Q: What does HSE give for InAl5PAs5 (P3m1) (remark: doubtful: it includes the strain energy of another functional's geometry)?
A: The E_f is -0.58 eV atom⁻¹.

Task: estimate the SCAN+rVV10 result for Co3Pt2Fe3 (R-3m) (remark: doubtful: it includes the strain energy of another functional's geometry).
Answer: E_f -0.25 eV atom⁻¹

Q: What does RPA@r2SCAN give for Se3S (C2) (C2 order with 0% unlike pairs)?
A: The E_f is 0.02 eV atom⁻¹.

Task: estimate the BEEF-vdW result for In5C3N (P63mc).
Answer: E_f 0.81 eV atom⁻¹

Q: What does LDA give for BaMoAsO6 (#163) (remark: doubtful: it includes the strain energy of another functional's geometry)?
A: The E_f is -2.28 eV atom⁻¹.

Q: What does SevenNet-l3i5 (machine-learned potential) give for Y2Pt4PbGa (P312)?
A: The E_f is -0.93 eV atom⁻¹.

Q: What does HSE give for Bi6Se5 (#12)?
A: The E_f is -0.12 eV atom⁻¹.

Task: estimate the r²SCAN result for OsIn3 (#136).
Answer: E_f -0.07 eV atom⁻¹

Q: What does PET-OMat-S (machine-learned potential) give for PrNiGe (#194) (remark: doubtful: it relaxed to a cell whose proportions differ from the given one's by over 8%)?
A: The E_f is -0.69 eV atom⁻¹.

Task: estimate the r²SCAN result for HgPb4Se5 (#166).
Answer: E_f -0.56 eV atom⁻¹

Q: What does SCAN give for CsK2Cl3 (#164) (remark: doubtful: it includes the strain energy of another functional's geometry)?
A: The E_f is -2.25 eV atom⁻¹.

Q: What does RPA@r2SCAN give for LiVPtHg (#216)?
A: The E_f is -0.20 eV atom⁻¹.

Q: What does GGA-PBEsol give for Mn2PtPdNi4 (#25)?
A: The E_f is -0.14 eV atom⁻¹.

Task: estimate the r2SCAN+rVV10 result for SrTaCl7 (#11) (remark: doubtful: it includes the strain energy of another functional's geometry).
Answer: E_f -1.90 eV atom⁻¹

Task: estimate the TPSS result for HfTi2Pt4Sb4 (#39) (remark: doubtful: it includes the strain energy of another functional's geometry).
Answer: E_f -0.71 eV atom⁻¹

Q: What does SevenNet-l3i5 (machine-learned potential) give for Sr2LiAuO4 (#123)?
A: The E_f is -1.87 eV atom⁻¹.

Task: estimate the optB88-vdW result for Pd3V2S8 (#164) (remark: doubtful: it includes the strain energy of another functional's geometry).
Answer: E_f -0.75 eV atom⁻¹

Task: estimate the MACE-MPA-0 (machine-learned potential) result for AlGa2N2P (P3m1).
Answer: E_f -0.56 eV atom⁻¹

Task: estimate the r²SCAN result for titanium dioxide (#141).
Answer: E_f -3.22 eV atom⁻¹
When TiO2 (phase not stated) is measured, the formation enthalpy is -939.7 kJ/mol, or -3.246 eV/atom (298.15 K).

Q: What does r²SCAN give for Zr3CrAl3Si2 (#189)?
A: The E_f is -0.56 eV atom⁻¹.

Q: What does HSE give for GaAlBAs3 (#8)?
A: The E_f is -0.28 eV atom⁻¹.

Q: What does AM05 give for Ti3NbAl2N2 (P3m1) (remark: doubtful: it includes the strain energy of another functional's geometry)?
A: The E_f is -1.26 eV atom⁻¹.

Task: estimate the PBEsol+D3 result for C14H4Br6N4 (#2).
Answer: E_f 0.05 eV atom⁻¹

Task: estimate the SevenNet-l3i5 (machine-learned potential) result for RuNi2Al3 (#123).
Answer: E_f -0.69 eV atom⁻¹